Computed values

With HSE, we obtain for Ga$_{2}$O$_{3}$ in #4 a calculated direct gap E$_{g}$^dir of 4.06 eV. Measurements on Ga2O3 (β, C2/m) find a smallest direct gap of 4.9 eV (ARPES). Calculations on Sr$_{2}$ScVO$_{6}$ in #12 with HSE yield a calculated direct gap E$_{g}$^dir of 2.78 eV. With HSE, we obtain for InCr$_{3}$Se$_{6}$ in #148 a calculated direct gap E$_{g}$^dir of 1.01 eV. With HSE, we obtain for AgBiO$_{2}$ in #11 a calculated direct gap E$_{g}$^dir of 2.95 eV. Calculations on Zn$_{2}$TiO$_{4}$ in #74 with r²SCAN yield a calculated direct gap E$_{g}$^dir of 2.08 eV. Measurements on Zn2TiO4 (cubic inverse spinel, Fd-3m) find an optical gap of 3.56 eV (direct Tauc plot, phase assigned within multiphase powder, diffuse reflectance Tauc plot). With HSE, we obtain for Sr$_{3}$Cu$_{2}$As$_{2}$F$_{2}$ in #166 a calculated direct gap E$_{g}$^dir of 1.03 eV. With HSE, we obtain for Sr$_{3}$Al$_{2}$O$_{6}$ in #139 a calculated direct gap E$_{g}$^dir of 3.86 eV. Experimentally, Sr3Al2O6 (Pa-3) has a band gap of 6.3 eV. Calculations on Ba(N$_{3}$)$_{2}$ in #12 with HSE yield a calculated direct gap E$_{g}$^dir of 4.95 eV. Calculations on KBiTi$_{2}$O$_{6}$ in #107 with r²SCAN yield a calculated direct gap E$_{g}$^dir of 2.91 eV. In the lab, K0.5Bi0.5TiO3 (alloy, P4mm) shows an optical gap of 3.01 eV (ceramic, direct, (αhν)^2 plot, UV-visible Tauc plot). Calculations on BaMgSnS4 in I-4 with HSE yield a calculated direct gap E$_{g}$^dir of 3.85 eV. Calculations on InGeP in #156 with r²SCAN yield a calculated direct gap E$_{g}$^dir of 0.31 eV. Calculations on Ba2HoBiO6 in R-3 with HSE (remark: 4f levels left out) yield a calculated direct gap E$_{g}$^dir of 3.93 eV.